First-principles data

Compound & Symmetry & System & Method & Remark & Substitution energy [eV] \\
\hline
BaCaTi$_{2}$O$_{6}$ & Amm2 & Cs$_{\mathrm{Ba}}$ defect, substituted fraction x = 1/4 & r²SCAN+rVV10 & - & 5.88 \\
HfNi$_{3}$ & P6$_{3}$/mmc & Ta at the Hf position, 1/6 substitution & PET-OMat-S (machine-learned potential) & - & 0.63 \\
N$_{4}$Nb$_{2}$TaZr & P3m1 & Ti at the Ta position, 1/4 substitution & PET-OMat-S (machine-learned potential) & - & -1.09 \\
α-tin & Fd$\bar{3}$m & substitutional Si dopant, 1/32 substitution & optB88-vdW & - & 0.52 \\
1T-platinum ditelluride & - & Br at the Te position, 1/18 substitution & r²SCAN+rVV10 & doubtful: it includes the strain energy of another functional's geometry & 0.18 \\
BaHfO$_{6}$SrZr & P4/mmm & In at the Zr position, 1/4 substitution & PBEsol & - & 7.63 \\
Hg2STe & P3m1 & Cd substituting for Hg (next to 1 S and 3 Te), 1 in 18 & PET-OMat-S (machine-learned potential) & - & -0.69 \\
pyrite-type nickel disulfide & Pa$\bar{3}$ & P at the S position, 1/16 substitution & PBEsol & - & -0.21 \\
S$_{2}$Se$_{2}$TaW & P$\bar{6}$m2 & Br at the S position, 1/8 substitution & RPBE & doubtful: it includes the strain energy of another functional's geometry & 1.64 \\
GePd$_{6}$Si$_{2}$ & P31m & Au at the Pd position (11-fold site), 1/18 substitution & TPSS & doubtful: it includes the strain energy of another functional's geometry & 0.78 \\
In2Ga3AlAs6 & P3m1 & Ge substituting for Al, 1 in 4 & MACE-MPA-0 (machine-learned potential) & - & 1.22 \\
anduoite (ruthenium diarsenide) & - & Ir at the Ru position, 1/8 substitution & PBEsol & - & 0.13 \\
ordered Ga$_{0.5}$Al$_{0.5}$N & P3m1 & Si at the Ga position, 1/9 substitution & LDA & - & 0.69 \\
N$_{3}$Sc$_{2}$Y & C2/m & Zr at the Y position, 1/5 substitution & PBEsol & - & -1.22 \\
Mo$_{2}$S$_{2}$SeTe & P3m1 & I at the Te position, 1/4 substitution & LDA & doubtful: it includes the strain energy of another functional's geometry & 0.67 \\
CoNiSi4 & P4/nmm & In substituting for Si (next to 4 Co), 1 in 32 & MACE-MPA-0 (machine-learned potential) & - & 1.52 \\
3R-MoSe2 & R3m & S substituting for Se (site 2 of 2), 1 in 24 & LDA & doubtful: it includes the strain energy of another functional's geometry & -0.63 \\
Ge$_{5}$Si$_{9}$ & R3m & As at the Ge position (site 4 of 5), 1/15 substitution & PBE & doubtful: it includes the strain energy of another functional's geometry & 0.63 \\
Li4H3ZnN3 & Imm2 & In substituting for Zn, 1 in 4 & PET-MAD-S 1.6 (machine-learned potential) & - & 0.83 \\
ZrNb3Si2C6 & P3m1 & B substituting for C (site 3 of 6), 1 in 18 & MACE-MPA-0 (machine-learned potential) & - & 1.14 \\
cobalt disilicide & I4/mmm & Zn at the Si position, doped at 1 in 16, biaxially strained by +1% in the (001) plane & MACE-MPA-0 (machine-learned potential) & - & 0.97 \\
MoS$_{2}$Se$_{2}$Ta & P$\bar{6}$m2 & Re at the Ta position, 1/4 substitution & PBE+D3(BJ) & - & 0.79 \\
zinc-blende GaAs & F-43m & Sb substituting for As, 1 in 16 & LDA & doubtful: it includes the strain energy of another functional's geometry & 0.58 \\
BiSb$_{3}$Te$_{6}$ & Cm & P at the Te position (site 4 of 6), 1/18 substitution & PET-MAD-S 1.6+D3(BJ) (machine-learned potential) & - & 0.92 \\